{"compound": "Mo(110)/m-HfO₂(010)/Mo(110) MIM stack", "system": "O atom (bonded to 4 Hf at 2.09 to 2.21 Å; 2.6 Å from the defect's centre; 4.0 Å into the monoclinic HfO2(010) from the electrode's outer plane) at interstitial O (1.5 Å outside the electrode's outer plane) in a stack", "method": "PBEsol ΔSCF on r²SCAN geometries", "remark": "atoms' shifts narrowly missed their lab check; one small model of the interface; the shift's zero is unsure by a few tenths of an eV", "ΔBE(O 1s) vs. the defect-free m-HfO₂(010) mean at 3–5.5 Å from the metal [eV]": 0.49, "initial-state part of the O 1s XPS chemical shift, measured from the mean line position 3–5.5 Å away from the metal in (010)-oriented monoclinic HfO₂ with the defect absent [eV]": 0.39, "final-state contribution to the O 1s core-level shift relative to the average line 3 to 5.5 Å from the metal in defect-free monoclinic HfO₂(010) [eV]": 0.10}
{"compound": "InGaZnO4", "space_group": "P2/m", "system": "Sb on Ga's site, Ga and Zn ordered in rows, charge 0, atom: O with 2 Ga at 1.84 to 2.39 Å and 2 Zn at 1.94 to 1.96 Å, 4.1 Å from the defect", "method": "HSE06 ΔSCF on r²SCAN geometries", "remark": "such values missed their lab check", "oxygen 1s core-electron binding energy minus its value at the same site in the defect-free lattice [eV]": -0.44, "O 1s core-level binding energy shift relative to the average over O sites in the perfect crystal [eV]": -0.37}
{"compound": "amorphous In-Ga-Zn oxide (In:Ga:Zn = 4:1:1)", "system": "O atom (of a hydroxyl; neighbours In at 2.09 Å (which has 6 O), In at 2.19 Å (5 O); H at 0.976 Å; 0.98 Å from the defect) at interstitial H (charge +1; as a hydroxyl; nearest metals Zn at 2.5 Å, In at 2.6 Å, In at 2.6 Å, In at 3.3 Å and Zn at 3.4 Å)", "method": "HSE06 ΔSCF on r²SCAN geometries", "remark": "a learned potential made the glass; without the cell's charged background, about 0.2 eV higher per unit of positive charge", "O 1s core-level shift (CLS) from the mean O binding energy in the pristine film [eV]": 0.79}
{"compound": "amorphous ZrO₂/amorphous Al₂O₃ heterostructure", "system": "O atom (bonded to 3 Al at 1.80 to 1.95 Å and 1 Zr at 2.49 Å; 2.2 Å from the defect's centre; 1.8 Å into the amorphous Al2O3 from the interface) at an O vacancy (charge 0; 3.0 Å into the amorphous Al2O3 from the interface) in a stack", "method": "HSE06 ΔSCF", "remark": "atoms' shifts narrowly missed their lab check; one small model of the interface", "O 1s binding energy shift with respect to the same atom without the defect [eV]": 0.03}
{"compound": "In-Ga-Zn oxide (amorphous, 1:3:2 metal atomic ratio)", "system": "O atom (neighbours Zn at 1.93 Å (which has 5 O), Ga at 1.94 Å (3 O), Zn at 2.10 Å (4 O), Zn at 2.10 Å (4 O); 3.27 Å from the defect) at an O vacancy (charge 0; the missing O was bonded to 2 Ga and 2 Zn; nearest metals Zn at 1.5 Å, Ga at 1.5 Å, Zn at 2.3 Å, Ga at 2.3 Å and Ga at 3.5 Å)", "method": "HSE06 ΔSCF on r²SCAN geometries", "remark": "not checked against measurements; a learned potential made the glass", "O 1s core-level shift (CLS) from the mean O binding energy in the pristine film [eV]": -0.44}
{"compound": "pristine hexagonal La₂O₃(0001)", "system": "O atom (bonded to C, and to La of the surface; one of 3 alike) of intact adsorbed Mo(CO)6, adsorbate coverage of 0.83 per nm²", "method": "PBEsol ΔSCF on r²SCAN+rVV10 geometries", "remark": "not checked against measurements; a bond of the surface opens; a little less sure, as it converged slowly", "core-level O 1s binding-energy shift relative to O bonded to C in gaseous hexacarbonylmolybdenum [eV]": -2.24}
{"compound": "baddeleyite-type HfO₂", "system": "Sr_Hf–V_O center, charge 0, on the O site with 3 Hf at 2.04 to 2.14 Å, atom: O with 2 Hf at 1.95 to 2.05 Å and 1 Sr at 2.27 Å, 2.3 Å from the defect", "method": "HSE06 ΔSCF on r²SCAN geometries", "remark": "such values missed their lab check", "oxygen 1s core-electron binding energy minus its value at the same site in the defect-free lattice [eV]": -0.73, "O 1s core-level binding energy shift relative to the average over O sites in the perfect crystal [eV]": -0.99}
{"compound": "HfO₂/SiO₂/(110) Si heterostructure", "system": "O atom (bonded to 3 Hf at 1.99 to 2.05 Å; 2.8 Å from the defect's centre; 1.5 Å into the amorphous HfO2 from the SiO2/HfO2 interface nearest the channel's upper face) at an O vacancy (charge 0; 0.9 Å into the amorphous HfO2 from the SiO2/HfO2 interface nearest the channel's upper face) in a stack", "method": "HSE06 ΔSCF", "remark": "atoms' shifts narrowly missed their lab check; one small model of the interface", "O 1s binding energy shift with respect to the same atom without the defect [eV]": -0.08}
{"compound": "amorphous GaZnO_x (Ga/Zn = 1/2)", "system": "O atom (neighbours Ga at 1.81 Å (which has 3 O), Ga at 1.85 Å (4 O), Zn at 1.92 Å (3 O); 2.54 Å from the defect) at an O vacancy (charge 0; the missing O was bonded to 3 Ga and 1 Zn; nearest metals Ga at 1.6 Å, Ga at 1.7 Å, Ga at 2.1 Å, Zn at 2.4 Å and Ga at 3.1 Å)", "method": "LAK ΔSCF on r²SCAN geometries", "remark": "not checked against measurements; a learned potential made the glass", "O 1s core-level shift (CLS) from the mean O binding energy in the pristine film [eV]": 0.90}
{"compound": "amorphous La₂O₃/amorphous HfO₂ heterostructure", "system": "O atom (bonded to 4 La at 2.30 to 3.02 Å; 2.8 Å from the defect's centre; 3.0 Å into the amorphous La2O3 from the interface) at an O vacancy (charge 0; 3.5 Å into the amorphous La2O3 from the interface) in a stack", "method": "r²SCAN ΔSCF on HSE06 geometries", "remark": "atoms' shifts narrowly missed their lab check; one small model of the interface; includes a wider rearrangement of the stack; atoms move off their sites; the atoms were relaxed in a higher electronic state", "O 1s binding energy shift relative to the average inside the defect-free amorphous La₂O₃ [eV]": -0.07}
{"compound": "amorphous InZnO_x (In/Zn = 5/1)", "system": "hydroxyl's O at interstitial H (charge +1)", "method": "HSE06 ΔSCF on r²SCAN geometries", "remark": "a learned potential made the glass; without the cell's charged background, about 0.2 eV higher per unit of positive charge; some sites include a lasting rearrangement of the glass", "mean O 1s core-level binding-energy shift over 28 sites (relative to the O mean in the defect-free film) [eV]": 1.55, "O 1s BE shift vs. the defect-free film's O mean (lowest of 28 sites) [eV]": 1.00, "highest O 1s core-level shift among 28 sites, relative to the mean O 1s binding energy of the defect-free film [eV]": 2.26, "mean core-level binding-energy shift ΔEB of O 1s (6 sites bonded to 2 In and 1 Zn, zero at the O average of the defect-free film) [eV]": 1.67, "mean shift in O 1s core-electron binding energy (ΔCEBE) across the 17 sites whose first coordination shell is 3 In, measured from the O average in the defect-free film [eV]": 1.54}
{"compound": "amorphous InZnO_x (In/Zn = 2/1)", "system": "O atom (neighbours In at 2.10 Å (which has 4 O), In at 2.11 Å (5 O), In at 2.17 Å (5 O); 1.89 Å from the defect) at an O vacancy (charge +2; the missing O was bonded to 2 In and 1 Zn; nearest metals In at 2.4 Å, Zn at 2.6 Å, In at 2.8 Å, In at 3.0 Å and In at 3.1 Å)", "method": "LAK ΔSCF on r²SCAN geometries", "remark": "not checked against measurements; a learned potential made the glass; without the cell's charged background, about 0.2 eV higher per unit of positive charge", "O 1s core-level shift (CLS) from the mean O binding energy in the pristine film [eV]": 0.48}
{"compound": "amorphous Ga2O3", "system": "O atom (neighbours Ga at 1.83 Å (which has 4 O), Ga at 2.01 Å (5 O), Ga at 2.10 Å (5 O); 2.22 Å from the defect) at an O vacancy (charge +2; the missing O was bonded to 3 Ga; nearest metals Ga at 1.8 Å, Ga at 2.5 Å, Ga at 2.5 Å, Ga at 2.5 Å and Ga at 3.1 Å)", "method": "LAK ΔSCF on r²SCAN geometries", "remark": "not checked against measurements; a learned potential made the glass; includes a lasting rearrangement of the glass; without the cell's charged background, about 0.2 eV higher per unit of positive charge", "O 1s core-level shift (CLS) from the mean O binding energy in the pristine film [eV]": 0.08}
{"compound": "amorphous InZnO_x (In/Zn = 1/1)", "system": "O atom (neighbours In at 2.03 Å (which has 5 O), In at 2.12 Å (5 O), In at 2.20 Å (6 O); 2.98 Å from the defect) at interstitial H (charge -1; as H on metal; nearest metals In at 1.8 Å, Zn at 2.6 Å, In at 3.1 Å, Zn at 3.1 Å and Zn at 3.1 Å)", "method": "LAK ΔSCF on r²SCAN geometries", "remark": "not checked against measurements; a learned potential made the glass; usually not the lowest form at this charge; without the cell's charged background, about 0.2 eV higher per unit of positive charge", "O 1s core-level shift (CLS) from the mean O binding energy in the pristine film [eV]": -0.59}
{"compound": "a-SiO₂/β-Ga₂O₃(2̄01)", "system": "O atom (bonded to 1 H at 0.96 Å and 3 Ga at 1.98 to 2.14 Å; bonded to the added H; 1.3 Å into the β-Ga2O3 from the interface) at interstitial H (charge +1; 0.3 Å into the β-Ga2O3 from the interface) in a stack", "method": "PBEsol ΔSCF on HSE06 geometries", "remark": "atoms' shifts narrowly missed their lab check; one small model of the interface; a lower structure may be missing", "ΔBE of the O 1s level relative to the mean β-Ga₂O₃ line without the defect [eV]": 2.02, "initial-state part of the O 1s shift (relative to the mean line inside the β-Ga2O3 without the defect) [eV]": 1.29, "final-state (screening) part of the O 1s shift (relative to the mean line inside the β-Ga2O3 without the defect) [eV]": 0.73}
{"compound": "amorphous In-Ga-Zn oxide (In:Ga:Zn = 1:2:1)", "system": "O atom (neighbours Ga at 1.86 Å (which has 4 O), Ga at 1.88 Å (4 O), Zn at 1.90 Å (3 O); 2.85 Å from the defect) at an O vacancy (charge +2; the missing O was bonded to 1 In, 1 Ga and 2 Zn; nearest metals Ga at 2.5 Å, In at 2.6 Å, Zn at 2.6 Å, Zn at 3.4 Å and Ga at 3.5 Å)", "method": "r²SCAN ΔSCF", "remark": "not checked against measurements; a learned potential made the glass; without the cell's charged background, about 0.2 eV higher per unit of positive charge", "O 1s core-level shift (CLS) from the mean O binding energy in the pristine film [eV]": 1.01}